Calculated properties

2H-molybdenum disulfide, nearest-neighbor P_{S}–Nb_{Mo} pair, 2H polytype, experimental lattice constants, charge state 0
functional: r2SCAN meta-GGA
Bader charge on a single S atom at 2.5 Å from the defect centre: -0.70 e
mean Bader charge per atom for 2 Mo atoms lying 2.5 Å from the defect center: 1.15 e
mean Bader charge per atom for 2 S atoms lying 2.6 Å from the defect center: -0.69 e
q_Bader(S) at 3.4 Å from the defect centre (mean of 2 atoms, lower-valued of 2 distinct sets there): -0.70 e
mean Bader charge on the 2 S atoms in the higher-valued of 2 groups at 3.4 Å from the defect centre: -0.64 e
Bader charge on a single Mo atom at 3.4 Å from the defect centre: 1.24 e

monoclinic HfO2 [P21/c], S on O's site next to interstitial Li, charge +1, on the O site with 3 Hf at 2.04 to 2.14 Å, atom: S with 5 Hf at 2.37 to 3.27 Å, 7 O at 2.66 to 2.98 Å and 1 Li at 2.68 Å, part of the defect
functional: r2SCAN meta-GGA
ground-state Bader charge of S: -1.13 e